Simulation summary

In<sub>5</sub>As<sub>4</sub>P [P-4m2] by r2SCAN+rVV10 -> formation energy from the elements -0.36 eV per atom
Mg<sub>2</sub>TaO<sub>4</sub> [Pmma] by r2SCAN -> formation energy from the elements -2.91 eV per atom